Calculated properties

formula; symmetry; case; theory; result
normal spinel MgAl2O4; -; temperature: 300, mass of: Al, mass: 58.9; Boltzmann equation in r2SCAN, with Al's mass set to 58.9; "coherence fraction κC/(κP + κC) at 300 K from r2SCAN BTE calculations with one element's mass modified 2.97 %; r2SCAN BTE 4ph share of heat-carrying phonon scattering at T = 300 K with mass substitution on one element 2.2 %; phonon MFP at 50% κL accumulation at 300 K from the r2SCAN BTE with the atomic mass of one element modified 141.9 nm; κL along a at 300 K (BTE, r2SCAN, one element's mass modified) 30.47 W/(m·K); κl,b (300 K, BTE, r2SCAN, mass substitution on one element) 30.47 W/(m·K); κL along c at 300 K (r2SCAN BTE, mass of one atomic species changed) 30.47 W/(m·K)"
Mg5HgSi; P4/mmm; (113) surface; r²SCAN; specific surface energy 0.74 J/m^2
orthorhombic In2GeTe3 (010); Immm; -; r²SCAN; specific surface energy 0.25 J/m^2
ZnCoRhO4; Imma; (110) surface, no spin; r²SCAN; specific surface energy 1.68 J/m^2